First-principles data

a-InGaZnO<sub>4</sub>:O_i / HISS (remark: a learned potential made the glass; not checked against measurements, and a related check on crystals missed) / standard deviation over sites of the transition level (0/-2): 0.24 eV / standard deviation over sites of the transition level above valence band (0/-2): 0.29 eV